Calculated properties

Compound  System  Theory  Remark  Adsorption energy before reaction (negative if bound) [eV]  Reaction energy (from the separated reactants to the product) [eV]  Reaction energy (from the separated reactants to the product, at the best site found) [eV]
α-quartz SiO2(0001) with 9.7 F per nm²  etch step (*O)2SiF2 + CHF3(g) → (*O)SiF3 + *OCHF2 (CHF3 breaking the Si-O back bond), 1.44 nm² cell  HSE06-D3(BJ)//r2SCAN+rVV10  not checked against measurements  -0.14  1.40  0.92
bare Si(100), with buckled dimers (p(2×2))  reaction N2H4 → NHNH2* + H* (dissociative adsorption), 1.18 nm² surface cell  HSE06-D3(BJ)//r2SCAN+rVV10  not checked against measurements  -1.84  -2.06  -2.65